r2SCAN predicts that BaCa2RhIn [P4/mmm] has a plasma frequency ωp of 3.01 eV, a √⟨v_F²⟩ of 4.89 ×10⁵ m/s, an interconnect figure of merit ρλ of 28.3 ×10⁻¹⁶ Ω m², a lowest Drude plasma frequency of 2.61 eV, a maximum plasma frequency of 3.68 eV and a ρλ product along the best axis of 19.1 ×10⁻¹⁶ Ω m².

r2SCAN predicts that Pd6AuZn3 [P2_1/m] has a plasma frequency ωp of 4.86 eV, a √⟨v_F²⟩ of 6.89 ×10⁵ m/s, an interconnect figure of merit ρλ of 15.2 ×10⁻¹⁶ Ω m², a lowest Drude plasma frequency of 4.38 eV, a maximum plasma frequency of 5.36 eV and a ρλ product along the best axis of 13.2 ×10⁻¹⁶ Ω m².

r2SCAN gives Ba2Sr3InAl5 [P-6m2] a plasma frequency ωp of 2.27 eV, a √⟨v_F²⟩ of 2.92 ×10⁵ m/s, an interconnect figure of merit ρλ of 32.4 ×10⁻¹⁶ Ω m², a lowest Drude plasma frequency of 2.26 eV, a maximum plasma frequency of 2.28 eV and a ρλ product along the best axis of 30.6 ×10⁻¹⁶ Ω m².

r2SCAN gives YRhCu4 [F-43m] a plasma frequency ωp of 3.76 eV, a √⟨v_F²⟩ of 3.68 ×10⁵ m/s and an interconnect figure of merit ρλ of 14.3 ×10⁻¹⁶ Ω m².